HSE06 gives C on O's site next to a vacancy of O in bixbyite In2O3 (Ia-3) (in its lowest form at each charge) (remark: not checked against measurements) a lowest principal value of the elastic dipole (positive if it expands the crystal) (charge 0) of 6.2 eV, a middle principal value of the elastic dipole (positive if it expands the crystal) (charge 0) of 10.3 eV and a highest principal value of the elastic dipole (positive if it expands the crystal) (charge 0) of 12.1 eV.
r²SCAN predicts that (110) cleavage of ZnS (F-43m) (zinc and sulfur in the top layer of each fracture surface, split between planes spaced 1.91 Å apart) (remark: not checked against measurements) has a relaxed work of separation (both faces together, in the 1×1 cell) of 1.105 J/m², a rigid work of separation (both faces together, unrelaxed) of 1.893 J/m², a peak traction (in rigid separation) of 13.6 GPa, an opening at the peak traction of 0.51 Å and a rigid work of separation per broken bond of 1.22 eV.
r²SCAN + one-dimensional multiphonon theory with HSE06 coupling gives rhenium substituting for hafnium (ReHf) in monoclinic HfO<sub>2</sub> (total magnetic moment 2 μB for q = +1 and 3 μB for q = 0) (remark: a lower electronic state was found; the host also self-traps holes; from an extrapolated curve; depends on where the coupling is taken; such values missed their lab check badly, and real capture can be far faster) a direct multiphonon capture cross-section at 300 K (hole capture at charge 0) of 1.7e-18 cm².
r²SCAN gives the F_O defect in amorphous Ga<sub>2</sub>O<sub>3</sub> (in place of an O atom that had three Ga neighbors at 1.83, 1.91 and 1.92 Å, Fermi level at the bottom of the conduction band, with 1/2 F<sub>2</sub> and 1/2 O<sub>2</sub> as references) (remark: a learned potential made the glass; not checked against measurements; one site in one model; the ion has left its site, so it's more like an interstitial near a neutral vacancy) a formation energy (charge -1) of 0.93 eV.
r²SCAN+rVV10 predicts that P42/nmc-phase HfO<sub>2</sub> whose cation sites are 18.8% Er and whose O sites are 4.69% vacant, the vacancies compensating the dopant (zero pressure, one Hf<sub>26</sub>Er<sub>6</sub>O<sub>61</sub> SQS) (remark: the tetragonal cell is distorted, and is tetragonal only on average; the cell is held, and may deform if free; nearer to cubic than to tetragonal) has a mean Born effective charge of Er of 3.93 e, a mean Born effective charge of Hf of 5.21 e and a mean Born effective charge of O of -2.61 e.
r²SCAN gives CaNi<sub>2</sub>Ge<sub>2</sub> (I4/mmm) (remark: not checked against measurements) a Fermi surface area summed over both spins of 31.2 Å⁻², a mean Fermi velocity of 5.71 ×10⁵ m/s and a density of states at the Fermi level of 0.582 states/(eV atom).
harmonic transition-state theory on RPBE//rev-vdW-DF2 predicts that the dissociation of adsorbed CHCHC(CHC)CHC into adsorbed CCHC(CHC)CHC and H on Ni(111) has a log10 of the forward rate constant in s⁻¹ (200 °C) of 7.3, a log10 of the forward rate constant in s⁻¹ (300 °C) of 8.3, a log10 of the forward rate constant in s⁻¹ (400 °C) of 9.1 and a log10 of the backward rate constant in s⁻¹ (300 °C, per site at unit coverages) of 8.2.
ωB97X-D3(BJ) predicts that gaseous TaCpCl4⁺ (doublet, cation of: tetrachloro(cyclopentadienyl)tantalum) has a shortest Ta-C distance (center to ligand) of 2.376 Å, a longest Ta-C distance (center to ligand) of 2.400 Å, a shortest Ta-Cl distance (center to ligand) of 2.264 Å, a longest Ta-Cl distance (center to ligand) of 2.450 Å, a smallest Cl-Ta-Cl angle of 62 degrees and a largest Cl-Ta-Cl angle of 134 degrees.
r²SCAN+rVV10//rev-vdW-DF2 predicts that CH<sub>3</sub>N(C)CHCN(CH)CH<sub>3</sub> adsorbed on the Co (0001) facet (remark: the same calculation in rev-vdW-DF2 missed its lab check) has a formation energy (against CH4(g), NH3(g) and H2(g)) of 8.44 eV.
HSE06 on r²SCAN+rVV10 geometries predicts that Nd replacing Al at the 180° (11-20) DW in wurtzite-phase AlN (one defect of charge 0 per 107 Å² of armchair inversion boundary) (remark: not checked against measurements) has a binding energy to the wall (positive if they attract) of 0.042 eV and a size of its energy difference between the two domains of 0.000 eV.
scalar-relativistic Hartree-Fock predicts that the Al + Te system (two neutral atoms in free space) (zero of energy at infinitely separated atoms, lowest electronic state obtained) (remark: not checked against measurements) has an interaction energy (1.8 Å apart) of 3.402 eV, an interaction energy (2 Å apart) of -0.108 eV and an interaction energy (2.2 Å apart) of -1.436 eV.
PBE0-D3(BJ)//ωB97X-D3(BJ) predicts that the gas-phase dissociative electron attachment e⁻ + TiCl(OMe)2 → TiCl(OMe)⁻ + OCH3 (remark: not checked against measurements) has a thermochemical threshold energy at 0 K of 3.73 eV.
rev-vdW-DF2 predicts that the reaction Ni(iPr-amd)2* → Ni(CH3CH(CH2)NC(CH3)NCH(CH3)CH3)(iPr-amd)* + H* on Al/Ni-terminated NiAl(110) precovered with 7.3 CH3 per nm² (1.64 nm² cell, iPr-amd: N,N'-diisopropylacetamidinate) (remark: this method missed its lab check on clean surfaces' barriers) has an activation barrier from the adsorbed reactant of 1.83 eV and an energy of the transition state relative to the gas-phase reactant of 0.77 eV.
CCSD(T)//ωB97X-D3(BJ) gives the unimolecular decomposition of POI(g) to PI(g) and O(g) (remark: not checked against measurements) a bond dissociation energy at 0 K of 6.23 eV.
rev-vdW-DF2 predicts that O diffusion along the coincidence interface of Rh(111) with two sheets of graphene (near-coincidence match of 13:16 surface cells, in-plane rotation 13.9°, misfit accommodated by straining graphene -1.6% and -1.6%) (remark: the same calculation in r2SCAN missed its lab check; an idealized interface) has an energy of the substitutional O above the most stable state of O there of 1.51 eV and an energy of the interstitial O above the most stable state of O there of 0.00 eV.
optB88-vdW//rev-vdW-DF2 gives SiClF<sub>2</sub>* → SiF<sub>2</sub>* + Cl* on Co/Si-terminated CoSi(100) (remark: not checked against measurements) a reaction energy (each species adsorbed separately) of 0.22 eV.
r²SCAN predicts that hcp Sr (P63/mmc) (r2SCAN structure) has a mean Fermi velocity of 4.70 ×10⁵ m/s.
CCSD(T)//ωB97X-D3(BJ) gives the gas-phase dissociative electron attachment e⁻ + TiCpCl → TiCl + Cp⁻ (remark: not checked against measurements) a thermochemical threshold energy at 0 K of 3.07 eV.
r²SCAN+rVV10//rev-vdW-DF2 gives the reaction Ir(acac)3* → Ir(CH3C(O)CC(CH3)O)(acac)2* + H* on Ir(111) precovered with 1.9 acac per nm² (1.61 nm² cell, acac: acetylacetonate) (remark: the same calculation in rev-vdW-DF2 missed its lab check on clean surfaces' barriers; the barrier may be too high, as the path starts above the reactants' lowest state; it binds differently on the clean surface) an energy of the transition state less that on the clean surface, both relative to the gas of 1.61 eV.
LAK on r²SCAN geometries predicts that a Ga atom (bonded to 4 O; 2.92 Å from the defect) at interstitial H (charge -1; as H on metal; nearest metals In at 1.8 Å, In at 2.1 Å, Ga at 2.9 Å, In at 3.0 Å and Ga at 3.4 Å) in amorphous In-Ga-Zn oxide (In:Ga:Zn = 2:3:1) (remark: such values missed their lab check; a learned potential made the glass; usually not the lowest form at this charge) has a quadrupole coupling C_Q of ⁷¹Ga of 12.3 MHz.
r²SCAN on HSE06 geometries gives interstitial C next to interstitial C in 4H-SiC (P63mc) (4H polytype, charge +1, spin 1/2, about Cs symmetry, nucleus: Si with 4 C at 1.81 to 1.86 Å, 2.68 Å from the atom with the most spin) a net spin on the atom (in its Voronoi cell) of 0.076 electrons.
r²SCAN on r²SCAN+rVV10 geometries predicts that reacted XeF2 (split into Xe (with no bond to the surface) and 2 × F (on Ge)) on clean Ge(100)-p(2×2) with buckled dimers (0.78 nm⁻² coverage) (remark: other products may be lower) has a shift of the vacuum level by the adsorbate (relative to the adsorbate-free surface) of 0.30 eV.
RPBE gives Au on Ti(0001) in pseudomorphic registry (remark: the same calculation in r2SCAN+rVV10 missed its lab check on wetting; the slab's magnetism may be an artefact) an energy per atom to add monolayer 1 from the unstrained bulk metal (negative if it wets) of -0.94 eV, an energy per atom to add monolayer 2 from the unstrained bulk metal of -0.09 eV, an energy per atom to add monolayer 3 from the unstrained bulk metal of 0.07 eV, a change in surface energy from the first monolayer, against the bulk metal of -1.98 J/m², a binding energy per atom of the first monolayer against free atoms (positive if bound) of 3.40 eV and an energy per atom to bury the first monolayer under the substrate's top layer of 0.73 eV.
r²SCAN+rVV10 predicts that the ligand transfer F* + Al(CH3)3 → CH3* + AlF(CH3)2, which hands CH3 to a top Sn atom (originally bonded to 6 F) on SnF<sub>4</sub>(001) (in-plane supercell area: 1.65 nm2) (remark: its electronic state is in doubt) has a zero-point correction to the activation barrier (from the adsorbed state) of 0.03 eV and a zero-point correction to the adsorption energy before reaction of 0.04 eV.